* amorphous HfO2 with 6.7 OH per nm², reaction OH* + Si(nBu)(OH)3 → C4H11O3Si* + H2O (Si(nBu)(OH)3 = butyltrihydroxysilane), 1.19 nm² cell: r2SCAN+rVV10 (remark: one patch of a glass that a learned potential made) H-O distance at the transition state (a bond that the reaction forms) 1.37 Å, Hf-O distance at the transition state (a bond that the reaction forms) 2.26 Å, O-H distance at the transition state (a bond that the reaction breaks) 1.09 Å, Hf-O distance at the transition state (a bond that the reaction breaks) 2.25 Å, lower bound on the transition state's imaginary frequency 264 cm-1, zero-point correction to the transition-state energy (relative to the separated reactants) -0.01 eV
* a-SiO2 (4.1 OH/nm²), reaction EtSH → SEt* + H* (by S-H scission, opening one of the surface's Si-O bonds; EtSH = ethanethiol), A = 1.45 nm² per cell: r2SCAN+rVV10 (remark: one patch of a glass that a learned potential made; the slab has a lower form) H-O distance at the transition state (a bond that the reaction forms) 1.16 Å, S-Si distance at the transition state (a bond that the reaction forms) 2.46 Å, S-H distance at the transition state (a bond that the reaction breaks) 1.69 Å, O-Si distance at the transition state (a bond that the reaction breaks) 1.81 Å, lower bound on the transition state's imaginary frequency 702 cm-1
* a-Al2O3 (7.2 OH/nm²), reaction PH2(tBu) → C4H10P* + H* (by P-H scission, with the H going to the surface's O; PH2(tBu) = (tert-butyl)phosphine), A = 1.11 nm² per cell: r2SCAN+rVV10 (remark: one patch of a glass that a learned potential made; the slab has a lower form) H-O distance at the transition state (a bond that the reaction forms) 1.16 Å, P-Al distance at the transition state (a bond that the reaction forms) 2.42 Å, P-H distance at the transition state (a bond that the reaction breaks) 1.80 Å, lower bound on the transition state's imaginary frequency 537 cm-1